First-principles data

According to B3LYP-D4/C-PCM with 12 explicit outer waters, aqueous [Ta(H3SiO4)2(OH)4]⁻ (octahedral, singlet, ligand bound by 2 O, protonated at O ×6; ligand, in any protonation state: silicate) has an average distance between Ta and the ligand's coordinating O of 2.018 Å, an average tantalum–hydroxide bond distance of 1.993 Å, a total number of HBs donated to the outer solvating waters of 7 and a total number of HBs accepted from the outer solvating waters of 6.